Within DD-PBE0 on HSE06 geometries, C on O's site next to interstitial Cu in α-quartz SiO2 in P3221 (charge +2, spin 1/2, about C1 symmetry, nucleus: Cu with 2 O at 1.86 to 1.89 Å and 1 C at 2.11 Å, part of the defect, 2.11 Å from the atom with the most spin) (remark: may be spin-contaminated) is found to have a ∫(ρ↑ − ρ↓) dV over the atom's Voronoi cell of -0.602 electrons.
The Zn–Zn complex ($\mathrm{Zn_{Sn}}$–$\mathrm{Zn_{Sn}}$) in rutile tin dioxide in P4$_{2}$/mnm (charge -3, spin 1/2, about Cs symmetry, nucleus: Sn with 6 O at 2.05 to 2.07 Å, 4.81 Å from the atom with the most spin, mean of 2 alike) was studied in HSE06, where its ∫(ρ↑ − ρ↓) dV over the atom's Voronoi cell equals 0.000 electrons.
The Sc–F complex ($\mathrm{Sc_{Hf}}$–$\mathrm{F_{O}}$) in monoclinic hafnium oxide (charge -1, spin 1/2, on the O site with 3 Hf at a mean 2.08 Å, about C1 symmetry, nucleus: F with 1 Sc at 2.19 Å and 2 Hf at 2.19 to 2.23 Å, part of the defect, 2.19 Å from the atom with the most spin) was studied in HSE06, where its ∫(ρ↑ − ρ↓) dV over the atom's Voronoi cell equals 0.010 electrons and its N$_{p}$↑ − N$_{p}$↓ in the atom's PAW sphere equals 0.001 electrons.
A Sc substitutional on Ti ($\mathrm{Sc_{Ti}}$) in anatase titanium dioxide in I4$_{1}$/amd (charge 0, spin 1/2, about C2v symmetry, nucleus: Sc with 6 O at 2.03 to 2.24 Å, part of the defect, 2.24 Å from the atom with the most spin) was studied in DD-PBE0 on HSE06 geometries (remark: a lower, rearranged state exists), where its ∫(ρ↑ − ρ↓) dV over the atom's Voronoi cell equals -0.004 electrons.
Within PBEsol on HSE06 geometries, the Sc–Al complex ($\mathrm{Sc_{Hf}}$–$\mathrm{Al_{Hf}}$) in HfZrO$_{4}$ (HZO) in Pc (polar orthorhombic phase, Hf and Zr in alternate (001) planes, charge -1, spin 1/2, about C1 symmetry, nucleus: Hf with 7 O at 2.03 to 2.31 Å, 4.81 Å from the atom with the most spin) (remark: this charge is never the stable one) is found to have a ∫(ρ↑ − ρ↓) dV over the atom's Voronoi cell of 0.001 electrons.
Within PBEsol on HSE06 geometries, a Fe substitutional on Y ($\mathrm{Fe_{Y}}$) in cubic yttrium oxide in Ia$\bar{3}$ (charge 0, spin 5/2, on the Y site with 6 O at a mean 2.28 Å, about S6 symmetry, nucleus: Fe with 6 O at 2.12 to 2.13 Å, part of the defect and with the most spin) is found to have a ∫(ρ↑ − ρ↓) dV over the atom's Voronoi cell of 4.077 electrons.
Within PBEsol on HSE06 geometries, an Ag substitutional on Zr ($\mathrm{Ag_{Zr}}$) in monoclinic zirconia (charge -2, spin 1/2, about C1 symmetry, nucleus: Zr with 7 O at 1.97 to 2.28 Å, 3.84 Å from the atom with the most spin) is found to have a ∫(ρ↑ − ρ↓) dV over the atom's Voronoi cell of 0.011 electrons.
Interstitial Au in 4H-SiC in P63mc (4H polytype, charge +2, spin 1/2, about Cs symmetry, nucleus: C with 3 Si at 1.82 to 1.83 Å and 1 Au at 2.04 Å, 3.63 Å from the atom with the most spin) was studied in r2SCAN on HSE06 geometries, where its ∫(ρ↑ − ρ↓) dV over the atom's Voronoi cell equals 0.094 electrons.
W on Ga's site in InGaZnO4 in P2/m (Ga and Zn ordered in rows, charge +1, spin 1, about Cs symmetry, nucleus: Zn with 4 O at 1.95 to 2.03 Å, 3.24 Å from the atom with the most spin, mean of 2 alike) was studied in HSE06, where its ∫(ρ↑ − ρ↓) dV over the atom's Voronoi cell equals 0.005 electrons, its integrated s spin density inside the atomic PAW sphere equals 0.003 electrons and its N$_{p}$↑ − N$_{p}$↓ in the atom's PAW sphere equals 0.001 electrons.
Within DD-PBE0 on HSE06 geometries, the Si–Hf complex ($\mathrm{Si_{N}}$–$\mathrm{Hf_{Si}}$) in β-silicon nitride in P6$_{3}$/m (charge 0, spin 1/2, on the N site with 3 Si at a mean 1.74 Å, about C1 symmetry, nucleus: Si with 1 N at 2.03 Å and 2 Si at 2.34 to 2.35 Å, part of the defect and with the most spin) is found to have a ∫(ρ↑ − ρ↓) dV over the atom's Voronoi cell of 0.419 electrons.
Within r2SCAN on HSE06 geometries, the vacancy–Y complex ($\mathrm{V_{O}}$–$\mathrm{Y_{Al}}$) in α-alumina (charge -1, spin 1/2, about C1 symmetry, nucleus: Y with 7 O at 2.12 to 2.99 Å, part of the defect and with the most spin) is found to have a ∫(ρ↑ − ρ↓) dV over the atom's Voronoi cell of 0.363 electrons.
The Sb–Au complex ($\mathrm{Sb_{Si}}$–$\mathrm{Au_{Si}}$) in diamond cubic silicon (charge 0, spin 1, about C3v symmetry, nucleus: Si with 4 Si at 2.34 to 2.36 Å, 5.85 Å from the atom with the most spin, mean of 3 alike) was studied in r2SCAN on HSE06 geometries (remark: the ground state is unsure), where its ∫(ρ↑ − ρ↓) dV over the atom's Voronoi cell equals 0.020 electrons.
The Si–B complex ($\mathrm{Si_{Hf}}$–$\mathrm{B_{Si}}$) in HfSiO$_{4}$ (hafnium silicate) in I4$_{1}$/amd (charge 0, spin 1/2, about C1 symmetry, nucleus: Hf with 8 O at 2.00 to 2.49 Å, 2.49 Å from the atom with the most spin) was studied in DD-PBE0 on HSE06 geometries (remark: a lower, rearranged state exists), where its ∫(ρ↑ − ρ↓) dV over the atom's Voronoi cell equals -0.010 electrons.
An In antisite on the P site ($\mathrm{In_{P}}$) in cubic indium phosphide in F$\bar{4}$3m (charge 0, spin 1, about C3v symmetry, nucleus: In with 3 P at 2.53 to 2.56 Å and 1 In at 2.79 Å, 2.79 Å from the atom with the most spin, mean of 3 alike) was studied in HSE06, where its ∫(ρ↑ − ρ↓) dV over the atom's Voronoi cell equals 0.202 electrons, its integrated s spin density inside the atomic PAW sphere equals 0.029 electrons, its N$_{p}$↑ − N$_{p}$↓ in the atom's PAW sphere equals 0.158 electrons and its N$_{d}$↑ − N$_{d}$↓ in the atom's PAW sphere equals 0.020 electrons.
Within DD-PBE0 on HSE06 geometries, Ni on Si's site in zinc-blende SiGe in F-43m (an ordered alloy, charge -1, spin 1/2, about Cs symmetry, nucleus: Ge with 4 Si at 2.40 Å, 6.1 Å from the atom with the most spin, mean of 2 alike) (remark: not the lowest state that a search found; not HSE06's ground state) is found to have a ∫(ρ↑ − ρ↓) dV over the atom's Voronoi cell of 0.023 electrons.
The Ti–O complex ($\mathrm{Ti_{Al}}$–$\mathrm{O_{N}}$) in w-aluminum nitride (charge -1, spin 3/2, about C1 symmetry, nucleus: Ti with 3 N at 2.06 to 2.21 Å and 1 O at 2.16 Å, part of the defect and with the most spin) was studied in DD-PBE0 on HSE06 geometries, where its ∫(ρ↑ − ρ↓) dV over the atom's Voronoi cell equals 1.902 electrons.